Computed values

1. La2SiO5(100) covered by Ag(111): r2SCAN+rVV10 (remark: this method failed a lab check: work of separation) W_sep 0.748 J/m2
2. Ni3Si(110) covered by Cr(110): r2SCAN+rVV10 W_sep 4.88 J/m2, shortest film–substrate distance 2.39 Å, ΔΦ (film relative to the substrate) 0.219 eV